First-principles data

1. Rb4O (Pbam): optB86b-vdW mass per unit volume 2.36 g cm⁻³, formation energy ΔE_cp relative to the most competing phases 15 meV atom⁻¹, N(E_F) 0.39 per eV per atom
2. AsSiV2 (P-6m2, hexagonal): r2SCAN mass per unit volume 5.62 g cm⁻³, formation energy ΔE_cp relative to the most competing phases 206 meV atom⁻¹, atomization energy per atom 4.62 eV/atom, N(E_F) 0.51 per eV per atom